* F(ads) layer on Si/Ti-terminated TiSi2(131) (C54 structure with a < b < c), slab cell with a surface area of 1.11 nm²: optB88-vdW//rev-vdW-DF2 (remark: not checked against measurements; the surface itself rearranges; lies above a mixture of thinner and denser layers in rev-vdW-DF2) ΔEf per adsorbate at 14.5 nm^-2 vs. F2(g), mean -3.84 eV
* adlayer of MoCp on Mo(110), slab cell with a surface area of 1.75 nm²: RPBE//rev-vdW-DF2 (remark: not checked against measurements) average formation energy per adsorbate with respect to solid Mo, CH4 gas and H2 gas, 0.6 adsorbates/nm² 6.11 eV, average formation energy per adsorbate with respect to solid Mo, CH4 gas and H2 gas, 1.7 adsorbates/nm² 5.83 eV, average formation energy per adsorbate with respect to solid Mo, CH4 gas and H2 gas, 2.9 adsorbates/nm² 6.19 eV, average formation energy per adsorbate with respect to solid Mo, CH4 gas and H2 gas, 3.4 adsorbates/nm² 6.29 eV, average formation energy per adsorbate with respect to solid Mo, CH4 gas and H2 gas, 4.0 adsorbates/nm² 6.41 eV
* adlayer of MoCp on Si-terminated hexagonal MoSi2(10-11), slab cell with a surface area of 1.78 nm²: RPBE//rev-vdW-DF2 (remark: not checked against measurements; lies above a mixture of thinner and denser layers in rev-vdW-DF2) average formation energy per adsorbate with respect to solid Mo, CH4 gas and H2 gas, 2.8 adsorbates/nm² 5.91 eV
* NH2 on Ru(10-15), slab cell with a surface area of 1.35 nm²: RPBE//rev-vdW-DF2 average formation energy per adsorbed species at 13.3 per square nanometre, relative to NH3 and H2 in the gas phase 0.30 eV, average formation energy per adsorbed species at 14.8 per square nanometre, relative to NH3 and H2 in the gas phase 0.49 eV